First-principles data

TiVAl [I4mm] | MACE-MPA-0 (machine-learned potential) | arithmetic mean of the Voigt and Reuss shear moduli: 40.06 GPa | Hill-averaged Young's modulus: 106.9 GPa | second-order elastic constant C11: 120.9 GPa | second-order elastic constant C12: 107.9 GPa | second-order elastic constant C13: 85.64 GPa | second-order elastic constant C33: 173.5 GPa
La4Y2Ge3Se3 [C2/m] | PET-OMat-S (machine-learned potential) | arithmetic mean of the Voigt and Reuss shear moduli: 32.46 GPa | Hill-averaged Young's modulus: 82.42 GPa | Poisson's ratio (Voigt–Reuss–Hill average): 0.270 | aggregate compressional wave velocity V_P: 4.211 km/s | shear sound speed (polycrystalline): 2.365 km/s | θ_D from the mean sound velocity: 257.0 K